Simulation summary

With r2SCAN+rVV10, we obtain for a film of tetragonal ZrAl3(001) on rhombohedral NaHoS2(10-14) a shortest distance across of 2.60 Å and an interface dipole of 0.583 eV.

With r2SCAN+rVV10, we obtain for a film of tetragonal Ti3Ge(100) on trigonal SiO2(10-10) a shortest distance across of 2.04 Å.

With r2SCAN+rVV10, we obtain for a film of rock-salt ThSe(100) on rhombohedral LaCuO2(01-12) a shortest distance across of 2.30 Å and an interface dipole of 0.816 eV.

With r2SCAN+rVV10, we obtain for a film of tetragonal MnIr(101) on orthorhombic PdF4(010) a shortest distance across of 1.76 Å.

Calculations on a film of CsCl-type HoHg(110) on tetragonal Ba2OTe(001), coincidence cell 2 with r2SCAN+rVV10 yield a shortest distance across of 3.09 Å and an interface dipole of 1.51 eV.

Calculations on P6/mmm TaB2(10-11) on Fm-3m BaSe(100) with r2SCAN+rVV10 yield a shortest distance across of 2.87 Å and an interface dipole of 1.77 eV.

With r2SCAN+rVV10, we obtain for a film of orthorhombic YSi(010) on rhombohedral Al2O3(01-12) a shortest distance across of 2.33 Å and an interface dipole of -0.192 eV.

Calculations on a film of cubic ScSb(100) on tetragonal BaMoO4(001) with r2SCAN+rVV10 yield a shortest distance across of 2.12 Å and an interface dipole of 1.10 eV.